Simulation summary

[DFT (r2SCAN)] stannite Cu2CdGeSe4 in I-42m, +2.4% uniaxial strain along [110], other dimensions held: average nearest-neighbor distance = 2.455 angstrom, shortest Cu–X distance (X in the first shell) = 2.426 angstrom, largest Cu–ligand distance in the first coordination shell = 2.439 angstrom